DFT results

HfZrGe2O8 (space group I-4) / PBE / electron effective mass 0.83 mₑ
Na6AsPSe8 (space group P-4) / revTPSS / electron effective mass 0.45 mₑ
BiSbSeTe2 (space group R3m), sheet, 1 layer / PBE+D3(BJ) / electron effective mass 0.10 mₑ
Ba2ZrTiO6 (space group P4mm) / r2SCAN / electron effective mass 0.68 mₑ
ordered SnS0.5Se1.5 (space group P2_1/m), sheet, 1 layer thick / PBE+D3(BJ) (remark: doubtful) / electron effective mass 0.33 mₑ
In5GaP6 (space group P31m) / PBE+D3 / electron effective mass 0.05 mₑ
Zn10S6TeSe3 (space group P1) / r2SCAN / electron effective mass 0.17 mₑ
NaLiTaNbO6 (space group R3) / r2SCAN / electron effective mass 1.25 mₑ
Rb2ClI (space group P4/mmm) / revPBE+D3(BJ) / electron effective mass 0.34 mₑ
YAlTaNbO8 (space group P2) / PBE / electron effective mass 3.86 mₑ
HfZr2Si3O12 (space group P2) / PBEsol (remark: doubtful) / electron effective mass 0.62 mₑ
Sc2InAlN4 (space group Pmmm) / PBE / electron effective mass 0.26 mₑ